Computed values

- amorphous oxide of In and Zn in the atomic ratio 1:2, Zn atom (bonded to 4 O; 3.36 Å from the defect) at an O vacancy (charge 0; the missing O was bonded to 2 In and 1 Zn; nearest metals In at 1.6 Å, Zn at 1.6 Å, In at 2.1 Å, Zn at 2.9 Å and Zn at 3.2 Å): DFT (r2SCAN) (remark: such values missed their lab check; a learned potential made the glass) ⁶⁷Zn C_Q 20.2 MHz, quadrupolar asymmetry 0.28
- cubic ZrN (zirconium nitride) (Fm-3m), shear plane (110), shear direction [1-10], constant isotropic confining pressure 8 GPa, all other stresses relaxed, stress and strain zeroed after pressurization: DFT (r2SCAN) (remark: past the first instability in r2SCAN) minimum Zr–N distance at maximum stress among atoms that are neighbors in the unstrained crystal 2.14 Å, maximum Zr–N bond length at peak stress (bonds as defined in the unstrained crystal) 2.60 Å
- AlN (aluminum nitride), (V_Al–S_N) defect complex, total magnetic moment 1 μB for q = -1 and 0 μB for q = -2: HISS (remark: this method missed its lab check) transition level ε(-1/-2) measured from the VBM 3.00 eV, transition level ε(-1/-2) measured down from the CBM 3.62 eV
- trigonal Ta2C (tantalum hemicarbide) (P-3m1), Ge_C, rich limits from the elemental reference phases or the onset of spontaneous vacancy formation, neglecting secondary compound phases: optB86b-vdW on r2SCAN geometries (remark: not checked against measurements) dissolution energy of Ge from bulk Ge (Ta-rich) 2.92 eV, dissolution energy of Ge from bulk Ge (C-rich) 4.91 eV
- Rh(100) with an adlayer of B atoms, 1.16 nm² surface supercell: rev-vdW-DF2 (remark: the surface itself rearranges; the thin slab's top layer has slid) surface work function at 13.8 adsorbates/nm² 5.65 eV, average net Bader charge on each adsorbate at 13.8 nm^-2 0.18 e
- Ru(CO)4 on CO-precovered Ru(0001) (7.9 CO/nm²), 1.02 nm² surface supercell: r2SCAN+rVV10//rev-vdW-DF2 (remark: the same calculation in rev-vdW-DF2 missed its lab check on clean surfaces; a ligand is bound by another atom than usual; an adsorbed state may be short-lived; it may split as it lands) ΔΔE_ads vs. clean surface (positive = weaker binding) 0.90 eV
- amorphous SrTiO3, reaction Sr-O + NH3 → Sr-NH2 + H-O of one molecule with one Sr-O bond, at one 2.41 Å bond picked for a low transition state, with the attacked Sr bonded to 7 O, and the leaving O to 2 Ti and 1 Sr at angles of 106° and 159° to the bond, before the molecule comes: r2SCAN+rVV10 (remark: a learned potential made the glass) net Bader charge of the strontium atom under attack 1.64 e, Bader effective charge of the departing O atom -1.26 e
- In-Ga-Zn oxide (amorphous, 1:2:1 metal atomic ratio), O atom (bonded to 1 In, 1 Ga and 1 Zn; 2.90 Å from the defect) at an O vacancy with one H 3.9 Å away (charge -1; as H on metal; the missing O was bonded to 2 Ga and 1 Zn; the metals nearest to the vacant site are Ga at 1.3 Å, Ga at 2.1 Å, In at 2.1 Å, Ga at 3.3 Å and Ga at 3.4 Å): DFT (r2SCAN) (remark: such values missed their lab check; a learned potential made the glass; metals trap two of the electrons, and in HSE06 such forms are almost never as stable as charge +1) NQCC C_Q for ¹⁷O 5.65 MHz, quadrupolar asymmetry 0.47
- bare Au(100) following fluorine adsorption, 5.9 × 10¹⁴ cm⁻² F added, removal of one surface atom as AuF(g), surface unit cell of 1.34 nm²: RPBE//r2SCAN+rVV10 (remark: not checked against measurements; an upper bound) minimum removal energy over the sites sampled, any ligands coming from the surface 1.94 eV
- amorphous Ga2O3, O atom (bonded to 3 Ga; 3.29 Å from the defect) at an O vacancy holding two H (charge +2; as one H on metal and a hydroxyl; the missing O was bonded to 3 Ga; nearest metals Ga at 1.7 Å, Ga at 2.1 Å, Ga at 2.9 Å, Ga at 3.3 Å and Ga at 3.4 Å): HSE06 on r2SCAN geometries (remark: such values missed their lab check; a learned potential made the glass) NQCC C_Q for ¹⁷O 3.16 MHz
- GaP (gallium phosphide), Cd_Ga, charge -1, atom: Ga with 4 P at 2.32 to 2.37 Å, 3.9 Å from the defect: PBEsol ΔSCF on r2SCAN geometries (remark: such values missed their lab check, which had only other elements; one k-point can split like atoms by about 0.3 eV) Ga 2p core-level shift (CLS) referenced to the ideal bulk crystal -0.32 eV
- an O vacancy near the interface of nitrided SiO2 on the polar faces of 4H-SiC, 5.4 Å into the amorphous SiO2 from interface 2, the C face, (000-1), of 4H-SiC against nitrided SiO2, at a site bonded to 2 Si: DFT (r2SCAN) (remark: one site in one model; one charge is only metastable; the carrier is trapped on other atoms nearby; its rebonding leaves an atom further out short of a bond; not converged with the cell's size; the same calculation in HSE06 missed its lab check) (+2/+1) charge transition level above the VBM of 4H-SiC -0.06 eV